First-principles data

Compound  System  Theory  Remark  Result
CH3OH* → CH2OH* + H* on Ir(111) already carrying 2.9 × 10¹⁴ PF3/cm²  1.03 nm² cell  optB88-vdW//rev-vdW-DF2  not checked against measurements  ΔEr (each adsorbed species calculated separately) -0.14 eV
the reaction CH2OH* → CHOH* + H* on Si/Ti-terminated C54-TiSi2(131) (axes a < b < c)  -  optB88-vdW//rev-vdW-DF2  not checked against measurements  ΔEr (each adsorbed species calculated separately) 0.31 eV
reaction Si3H8* + F* → SiH3SiH2SiH2* + HF* on Mo/Si-terminated tetragonal MoSi2(110)  -  rev-vdW-DF2  not checked against measurements; an adsorbate has partly split; a bond is so stretched that an adsorbate may be little more than its pieces  ΔEr (each adsorbed species calculated separately) 0.78 eV
bare NiO(100)  etch step *OH + *OH → *O + H2O(g) (H2O forming from OH and a neighbouring OH; once the site has reacted with 2 HBr), 1.38 nm² cell  RPBE//r²SCAN+rVV10  not checked against measurements; no Hubbard U; other bonds change too; the initial surface may have a lower form  reaction energy including product desorption 0.08 eV
dissociation of Mo(NH3)(PF3)2* into Mo(PF3)2* and NH3* on Mo/N-terminated β-Mo2N(001)  -  RPBE//rev-vdW-DF2  this method puts whole depositions too far uphill; the program warned about an electronic state  ΔEr (each adsorbed species calculated separately) -0.08 eV
otherwise clean GaP(001)-(2×4) with mixed dimers  reaction AsH3(g) + Cl* → AsH2* + HCl(g) (exchange with a surface group; the molecule's H atom bonds to the surface group's Cl atom, and the rest of the molecule stays on the surface) at a surface Ga atom, a neighbouring P bears H, 2.36 nm² cell  HSE06-D3(BJ)//r²SCAN+rVV10  not checked against measurements  final-state energy with the by-product desorbed, referenced to the isolated reactants 0.47 eV; energy of reaction with all products still adsorbed, relative to the isolated reactants 0.09 eV; ΔE for desorption of the volatile product 0.38 eV
otherwise clean 2×2-reconstructed GaAs(111)A  reaction Cl* + H* → HCl(g) (recombinative desorption) at two bonded surface atoms (Ga-Cl and As-H), 1.66 nm² cell  HSE06-D3(BJ)//r²SCAN+rVV10  not checked against measurements  ΔE_rxn (separated products) 1.12 eV; ΔE(ads. products), pre-desorption reaction energy 0.82 eV; energy cost of desorbing the gaseous product from the surface 0.30 eV
reaction Zr(CH3O)(MeCp)(CH3)* → Zr(CH3O)(MeCp)* + CH3* on Al-terminated D023-ZrAl3(110)  -  rev-vdW-DF2  this method puts whole depositions too far uphill  ΔEr (each adsorbed species calculated separately) -0.27 eV